DFT results

r2SCAN ΔSCF predicts that Ti_Mg in rock salt MgO (charge +2, atom: Mg with 6 O at 2.05 to 2.15 Å, 3.0 Å from the defect) (remark: such values missed their lab check, which had only other elements; the frozen core may make Mg's shifts 10 to 20% too large) has a Mg 2p core-level shift relative to the perfect crystal of 0.83 eV, an initial-state term of ΔE_B(Mg 2p) (defective minus perfect crystal) of 0.86 eV and a ΔE_B(Mg 2p) due to final-state effects (vs. the pristine host) of -0.03 eV.